Crystal & Space group & Case & Functional & Result \\
\hline
ruthenium (Ru) & P6$_{3}$/mmc & pair of boron and oxygen interstitials, 96 atoms in the defect-free supercell & DFT (r2SCAN) & B–O interatomic distance (most energetically favourable geometry identified) 4.14 angstrom \\
the gas-phase protolysis BBr3 + CH3CH(CH3)OH → BBr2OCH(CH3)2 + HBr & - & - & ωB97X-D3(BJ) & B–O internuclear separation for the new bond in the first-listed product 1.33 angstrom; MBO of the newly formed B–O bond in product 1 1.54; q_B (Hirshfeld, product 1) 0.17 e; H–Br internuclear separation for the new bond in the second-listed product 1.42 angstrom; MBO of the newly formed H–Br bond in product 2 0.99 \\